Calculated properties

crystal	space group	method	result
Hf4RbN5	R-3m	PBEsol	fraction of the Wulff shape covered by the predominant {hkl} family 64 %; degree of elongation of the equilibrium particle shape 1; particle sphericity from the Wulff construction 0.63
alumina	Pm	r²SCAN	fraction of the Wulff shape covered by the predominant {hkl} family 54 %